Simulation summary

rev-vdW-DF2 run on Se4TeO (#5) (remark: doubtful: the cell and its end members may not have kept one structure) finished: energy of mixing from Se2Te and Se2O in the C2 structure = 57.72 meV/atom
r²SCAN+rVV10 run on Se8TeO3 (C2) (remark: doubtful: the cell and its end members may not have kept one structure) finished: energy of mixing from Se2Te and Se2O in the C2 structure = 53.33 meV/atom